First-principles data

DFT (r2SCAN) predicts that a neutral In vacancy defect in Hf₅TaPt₆In₄Sb₂ (space group C2) (In-rich) has a formation energy of 3.1 eV.